DFT-PBEsol run on Σ37 (43-70)[0001] symmetric tilt grain boundary in hcp Ru (remark: not checked against measurements; the work of separation may be too high; may not be converged; may depend on the cell's size) finished: work of separation, W_sep = 6.44 J/m²
DFT-PBEsol run on Σ11 (110)/(-7 -7 12)[1-10] asymmetric tilt grain boundary in bcc Mo (remark: not checked against measurements) finished: work of separation, W_sep = 4.40 J/m²
DFT-r2SCAN run on the Σ9 (552)/(-1-12)[1-10] asymmetric tilt grain boundary in bcc W (remark: not checked against measurements; the cut leaves faces that lie above the crystal's plain ones) finished: work of separation, W_sep = 5.21 J/m²
RPBE run on Σ49 (853)[-111] symmetric tilt grain boundary in fcc Cu (remark: not checked against measurements) finished: work of separation, W_sep = 1.90 J/m²
DFT-PBEsol run on Σ17(223)[11̄0] symmetric tilt grain boundary of fcc iridium (remark: not checked against measurements) finished: work of separation, W_sep = 4.55 J/m²
DFT-PBEsol run on the fcc Rh(001) / 6.9 O atoms per nm² / fcc Rh(001) junction, listed from the bottom up, close-packed rows parallel (remark: the same calculation in r2SCAN missed its lab check; an idealized interface; the parted faces rebuild; a lower structure may exist) finished: lowest work of separation over all cuts = 3.21 J/m²
DFT-PBEsol run on symmetric Σ19 [1̄11] (532) tilt boundary of BCC tantalum (remark: not checked against measurements; may depend on the cell's size) finished: work of separation, W_sep = 4.76 J/m²
DFT-r2SCAN run on CSL Σ3 asymmetric tilt grain boundary (111̄)/(1̄1̄5), common axis [11̄0], in fcc aluminum (remark: not checked against measurements; the work of separation may be too high) finished: work of separation, W_sep = 1.54 J/m²
RPBE run on Σ9 (111)/(-1-15)[1-10] asymmetric tilt grain boundary in CsCl-type RhAl (remark: not checked against measurements) finished: work of separation, W_sep = 2.60 J/m²
RPBE run on Σ15 (5-12)[11-2] symmetric tilt grain boundary in fcc Ag (remark: not checked against measurements) finished: work of separation, W_sep = 0.94 J/m²
DFT-r2SCAN run on Σ3 (110)/(114)[11̄0] asymmetric tilt grain boundary in CsCl-type NiAl (remark: not checked against measurements) finished: work of separation, W_sep = 3.52 J/m²
DFT-PBEsol run on Σ3 [11̄0] (110)/(114) ATGB in rocksalt ZrN (remark: not checked against measurements; the cut leaves faces that lie above the crystal's plain ones) finished: work of separation, W_sep = 4.30 J/m²